We ran PBEsol on Si$_3$Sr$_2$Zn [No. 8] (remark: without LO-TO splitting) and found that its maximum zone-center phonon frequency (no LO-TO splitting) is 330 cm^-1. When ordered In$_{0.5}$Al$_{0.5}$P$_{0.25}$Sb$_{0.75}$ [No. 160] is calculated with HSE06 (remark: without LO-TO splitting), the maximum zone-center phonon frequency (no LO-TO splitting) is 418 cm^-1. When CaPbTe$_2$ [No. 166] is calculated with r2SCAN (remark: without LO-TO splitting), the maximum zone-center phonon frequency (no LO-TO splitting) is 175 cm^-1. When Au$_4$Sc [No. 87] (ε_[110] = +1.6%, uniaxial) is calculated with r2SCAN (remark: without LO-TO splitting), the maximum zone-center phonon frequency (no LO-TO splitting) is 215 cm^-1. When As$_3$BIn$_6$P$_4$ [No. 160] is calculated with PBEsol (remark: without LO-TO splitting), the maximum zone-center phonon frequency (no LO-TO splitting) is 616 cm^-1. We ran PET-OMAD-S (machine-learned potential) on GeSi4C5 [I-4] (remark: without LO-TO splitting) and found that its maximum zone-center phonon frequency (no LO-TO splitting) is 837 cm^-1. We ran SevenNet-l3i5 (machine-learned potential) on Rb4TeSeS4 [Cm] (on the lattice of Cs4TeSeS4) (remark: without LO-TO splitting) and found that its maximum zone-center phonon frequency (no LO-TO splitting) is 347 cm^-1. When ZnCd4SeTe4 [Imm2] is calculated with AM05 (remark: without LO-TO splitting), the maximum zone-center phonon frequency (no LO-TO splitting) is 197 cm^-1.